Simulation summary

When cubic Co2 O1 Ti3 V1 (#227) is calculated with PBEsol (remark: the magnetic order is undecided), the net magnetic moment μ is 0.11 μB per atom.
When orthorhombic Ba1 Cd1 Te4 Ti1 (#40) is calculated with r2SCAN+rVV10, the net magnetic moment μ is 0.00 μB per atom.
When Y7In3N2 (Cmmm) is calculated with r2SCAN, the net magnetic moment μ is 0.00 μB per atom.
We ran HSE06 on SiB2O5 (C2) and found that its net magnetic moment μ is 0.00 μB per atom.